First-principles data

formula & system & theory & remark & result \\
\hline
cubic GaAs & missing Ga atom, total magnetic moment 3 μB for q = 0 and 2 μB for q = -1 & DFT-HSE06 & the spin is unsure; such values missed their lab check & emission width at 0 K (electron capture at charge 0) 0.16 eV \\
bare Ru(0001) & ordered monolayer of the phosphonic acid C8H19O3P (R-PO(OH)2 → RPO3H* + ½ H2, R = octyl), 3.17 molecules per nm², 1 per cell & BEEF-vdW on rev-vdW-DF2 geometries & not checked against measurements & reaction energy per molecule (from the uncoated surface and the gas, negative if favourable) -2.03 eV; work function of the uncoated surface 5.23 eV \\
Te-I & interstitial As & DD-RSH-CAM & - & distance from the As atom to its nearest neighbour, Te (charge +1) 2.57 Å; distance from the As atom to its nearest neighbour, Te (charge 0) 2.56 Å; distance from the As atom to its nearest neighbour, Te (charge -1) 2.56 Å \\
amorphous Si$_3$N$_4$ surface with 4.3 NH$_2$ and 4.3 NH groups per nm² & Br atom (bonded to Si of the surface; accepting an H bond from N) of reacted HfBr4 (split into Br3Hf (on N) and Br (on Si)), θ = 0.86 nm⁻² & r²SCAN on r²SCAN+rVV10 geometries & one small patch, and a learned potential made the glass; the surface is metastable, as it has a lower form; other products may be lower & Bader charge of Br (ground state) -0.72 e; Bader charge of Br (with the core hole, counting its charge) 0.04 e; adsorbate's gain of Bader electrons with the core hole (which overstates the charge transfer) 0.21 \\